Calculated properties

r2SCAN run on AgAl₂Cu (R3m), (112̄0) slab, 5.8 Å film (remark: doubtful: it includes the strain energy of another functional's geometry) finished: surface energy per unit area = 1.1 J/m^2
RPBE run on Al₃As₂P (I4̄m2), (100) slab, 7.9 Å film (remark: doubtful: it includes the strain energy of another functional's geometry) finished: surface energy per unit area = 0.7 J/m^2
LDA run on GaHf (P6̄m2), (112̄0) slab, 7.8 Å film (remark: doubtful: it includes the strain energy of another functional's geometry) finished: surface energy per unit area = 1.5 J/m^2
PW91 run on rock-salt ZrC (Fm-3m), (110) surface, 11.6 Å film (remark: doubtful: it includes the strain energy of another functional's geometry) finished: surface energy per unit area = 3.4 J/m^2 [experiment: ZrC (Fm-3m): mean surface energy = 0.9 J/m²]
EAM (force field) run on CoNi2Cu (P4mm), (110) surface, 5.3 Å film finished: surface energy per unit area = 1.8 J/m^2
PET-OMAD-S+D3(BJ) (machine-learned potential) run on CdSe₃Te₂Zn₄ (R3m), (112̄0) slab, 6.2 Å film finished: surface energy per unit area = 0.5 J/m^2
PET-MAD-S 1.6 (machine-learned potential) run on MnP-type palladium monosilicide, (001) slab, 12.3 Å film finished: surface energy per unit area = 1.6 J/m^2
PET-MAD-S 1.6 (machine-learned potential) run on Bi₂GaIn (R3̄m), (112̄0) slab, 6.4 Å film finished: surface energy per unit area = 0.3 J/m^2